{"compound": "Rb2SrPb2Se4", "space_group": "C2/m", "method": "DFT (PBEsol)", "volume [Å³/atom]": 33.6}
{"compound": "CSi3", "space_group": "P3m1, #156", "method": "WC", "density of states within about 0.2 eV of the Fermi level [states/eV per atom]": 0.206, "mean Fermi velocity [10⁵ m/s]": 5.063}
{"compound": "HfCrC", "space_group": "P3m1", "method": "hybrid DFT (HSE06)", "energy of formation [eV/atom]": -0.17}
{"compound": "BiYLi2Te4", "space_group": "P2/m, #10", "method": "PET-OMAD-S (machine-learned potential)", "volume [Å³/atom]": 28.0}